KSrOsO4 in I4mm by r2SCAN meta-GGA => ΔEf -1.94 eV atom⁻¹
Sc2Ti2Ge2C in I4/mmm by r2SCAN meta-GGA => ΔEf -0.90 eV atom⁻¹
Y4Mg3Cu in P4/mmm by r2SCAN meta-GGA => ΔEf -0.12 eV atom⁻¹
Y2ZrIr2In3 in Amm2 by r2SCAN meta-GGA => ΔEf -0.73 eV atom⁻¹
Y2PdSi3 in Imm2 by r2SCAN meta-GGA => ΔEf -0.91 eV atom⁻¹
Cs3Rb2AuBi2 in R-3m by r²SCAN+rVV10 => ΔEf -0.56 eV atom⁻¹
MnCu14Au in Amm2 by r2SCAN meta-GGA => ΔEf 0.01 eV atom⁻¹
CsZr6CI14 in Cmce by r²SCAN+rVV10 => ΔEf -1.21 eV atom⁻¹
Y2TaC2 in C2/c by r2SCAN meta-GGA => ΔEf -0.57 eV atom⁻¹
RhAg8 in I4/mmm by r2SCAN meta-GGA => ΔEf 0.08 eV atom⁻¹
Y2CuSiI2 in P3m1 by r²SCAN+rVV10 => ΔEf -1.19 eV atom⁻¹
AgCu2Cl6 in P-1 by r²SCAN+U+rVV10 => ΔEf -0.65 eV atom⁻¹
Y6MnTe2 in P-62m by r²SCAN+rVV10 => ΔEf -0.73 eV atom⁻¹
KLi2CuF8 in P-1 by r2SCAN meta-GGA => ΔEf -2.12 eV atom⁻¹
Ca2ScSe3 in Fddd by r2SCAN meta-GGA => ΔEf -2.11 eV atom⁻¹
BaPd2Cu3 in P6/mmm by r2SCAN meta-GGA => ΔEf -0.24 eV atom⁻¹
CrPd14Ga in P4/mmm by r2SCAN meta-GGA => ΔEf -0.16 eV atom⁻¹
ScMgZrAg in P4mm by r2SCAN meta-GGA => ΔEf -0.11 eV atom⁻¹
C11H8Br2 in P21 by r²SCAN+rVV10 => ΔEf 0.13 eV atom⁻¹
C2H8Cl3CuN in P-1 by r²SCAN+rVV10 => ΔEf -0.47 eV atom⁻¹
ordered AuIn0.5Ga0.5 in P21/m by r2SCAN meta-GGA => ΔEf -0.23 eV atom⁻¹
Y3Pt4Ga2 in C2/m by r2SCAN meta-GGA => ΔEf -1.14 eV atom⁻¹
Hf4CoSi in P4/mcc by r2SCAN meta-GGA => ΔEf -0.45 eV atom⁻¹
Mn3OF5 in P1 by r²SCAN+U => ΔEf -2.73 eV atom⁻¹
Nb6VW2 in C2/m by r2SCAN meta-GGA => ΔEf 0.01 eV atom⁻¹
LiAmTi2O6 in Pmc21 by r2SCAN meta-GGA => ΔEf -3.20 eV atom⁻¹
C7H8O3S in P212121 by r²SCAN+rVV10 => ΔEf -0.27 eV atom⁻¹
Ca8MgPt2 in C2/m by r2SCAN meta-GGA => ΔEf -0.45 eV atom⁻¹
La2Ag3ZnIn4 in P-4m2 by r2SCAN meta-GGA => ΔEf -0.41 eV atom⁻¹
MnMoO3(SeO3)·H2O in P-1 by r²SCAN+U => ΔEf -1.53 eV atom⁻¹
AuInTe2 in P-1 by r²SCAN+rVV10 => ΔEf -0.24 eV atom⁻¹
RbBa2AcF8 in I-4m2 by r2SCAN meta-GGA => ΔEf -4.10 eV atom⁻¹